Computed values

ordered CsCd₀.₅Zn₀.₅F₃ (space group Fm3̄m) was studied in DFT (PBEsol), where its computed bandgap energy equals 3.38 eV.
antiperovskite InNSc₃ (-2.4% uniaxial deformation along [110]) was studied in HISS, where its computed bandgap energy equals 0.00 eV.
silver aluminate (space group Pna2₁) (+4.5% [001] uniaxial strain, lateral dimensions fixed) was studied in SCAN0, where its computed bandgap energy equals 3.32 eV. Experimentally, unstrained AgAlO2 (orthorhombic β, Pna21) has a band gap of 2.95 eV.
Al4GaN5 (space group Immm) was studied in WC, where its computed bandgap energy equals 3.07 eV.
potassium hexafluorotantalate (space group R3̄m) was studied in evGW@r2SCAN, where its computed bandgap energy equals 12.33 eV.
ordered SnS₀.₂₅Se₀.₂₅Te₀.₅ (space group Pmm2) was studied in HSE06 hybrid DFT, where its computed bandgap energy equals 0.00 eV.
YNiHgGe2 (space group I-4m2) (+0.75% biaxial strain in the (001) plane) was studied in r2SCAN+rVV10, where its computed bandgap energy equals 0.00 eV.
CSi₅ (space group C2/m) was studied in DFT-LDA, where its computed bandgap energy equals 0.00 eV.
Within HSE06 hybrid DFT, ordered Mg₀.₂₅Hg₀.₇₅S₀.₅Te₀.₅ (space group R3m) (+2% (0001) biaxial strain, out-of-plane dimension fixed) is found to have a computed bandgap energy of 0.00 eV.
Within HSE06 hybrid DFT, V₂W₃ (space group R3̄m) is found to have a computed bandgap energy of 0.00 eV.
Within HSE06 hybrid DFT, LaOY₃ (space group P4/mmm) is found to have a computed bandgap energy of 0.00 eV.
Within DSH, Cd4SSe3 (space group P-4m2) is found to have a computed bandgap energy of 2.07 eV.